Calculations on gaseous SnCl(OMe) (name: chloro(methoxo)tin) with ωB97M-V//ωB97X-D3(BJ) yield a ground-state spin multiplicity of 1.